Calculated properties

- Co1 Se5 Ta1 in Cmcm, uniaxially strained by +2.25% along [100], zero transverse strain: HISS calculated VBM–CBM gap 0.00 eV
- Cs2 Na1 P1 in P6₃/mmc: GGA-PBEsol formation energy from the elements -0.26 eV/atom
- B4 Sr1 V1 in P6/mmm: MACE-MPA-0 (machine-learned potential) formation energy from the elements -0.30 eV/atom
- In1 O4 Sn1 in I4̄m2: GGA-PBEsol volume per atom 14.5 Å3/atom
- europium(III) fluoride (EuF₃) in P6₃/m: r²SCAN near-Fermi-level density of states (DOS, window half-width ≈ 0.2 eV) 1.700 states/eV per atom, spin polarization ratio near the Fermi energy 100 %, maximum local spin moment 5.818 Bohr magnetons
- Al2 Fe2 Pt1 Rh1 Ti2 in P4̄m2: PBEsol+DMFT largest local d moment surviving at long times in the paramagnet 0.650 Bohr magnetons, largest unscreened (instantaneous) d-shell local moment 1.756 Bohr magnetons, m*/m_band 1.748
- Y2Co4Si3P in P4mm, -1% uniaxial strain along [110]: GGA-PBEsol volume per atom 13.9 Å3/atom
- Co1 Ge1 Ir1 Sc1 in F4̄3m, pressure: 5 GPa: PET-OMat-S (machine-learned potential) volume per atom 14.2 Å3/atom
- ordered Zr₀.₇₅Ti₀.₂₅O₂ in P4̄3m, pressure: 7.5 GPa: GGA-PBEsol volume per atom 10.4 Å3/atom
- F6 Li1 Rb2 Rh1 in Fm3̄m: GGA-PBEsol volume per atom 13.7 Å3/atom
- YLuSi2 in Amm2: r²SCAN unit-cell parameter a 3.793 angstrom, b lattice parameter 4.215 angstrom, lattice constant c 10.40 angstrom, ρ 6.390 g/cm3, average nearest-neighbor distance ⟨d_NN⟩ 2.697 angstrom
- Cu3InO6 in Cmmm: BEEF-vdW near-Fermi-level density of states (DOS, window half-width ≈ 0.2 eV) 0.616 states/eV per atom, spin polarization ratio near the Fermi energy -1.01 %, maximum local spin moment 0.444 Bohr magnetons
- TaCo2 in Fd-3m, +1.5% biaxial strain in the (001) plane: MS0 (remark: doubtful) E_strain 4.804 meV per atom, avg. in-plane stress (+ = tension) 3.831 GPa
- Ga4 Nb3 Ti1 in Pmm2: r²SCAN longest center-to-vertex distance in the Nb coordination polyhedron 3.185 angstrom
- ordered Cs₀.₅K₀.₅CdAs in P3m1: MVS direction-averaged hole mass m_h (harmonic mean) 0.242 mₑ
- Co1 Ga1 Ru1 Zr1 in F4̄3m: optPBE-vdW volume per atom 14.9 Å3/atom